P migration along the Σ9 (221)[1-10] symmetrical tilt grain boundary in fcc Ir by RPBE (remark: the same calculation in r2SCAN missed its lab check) → segregation energy from the energetically most favorable site in bulk iridium (negative if exothermic) -1.92 eV